DFT results

Calculations on B2AsP [P-4m2] with HSE06 yield a calculated band gap of 1.80 eV.
With HSE06, we obtain for Mg3YCu3 [P63/m] a calculated band gap of 0.00 eV.
Calculations on a (1 0 0)-oriented surface of Sc2In2GaN5 (scandium indium gallium nitride) [C2/m] (9.2 Å film) with HSE12+SOC yield a calculated band gap of 0.00 eV.
With HSE06, we obtain for Nb3Co4Ge4 (niobium cobalt germanide) [Immm] a calculated band gap of 0.00 eV.